Calculated properties

Rh<sub>3</sub>Co<sub>4</sub>Ru<sub>5</sub> in C2, monoclinic / LAK (remark: doubtful: it includes the strain energy of another functional's geometry) / enthalpy of mixing ΔH<sub>mix</sub> from the P-6m2 end members RhCo<sub>3</sub> and RhRu<sub>3</sub> 128.2 meV/atom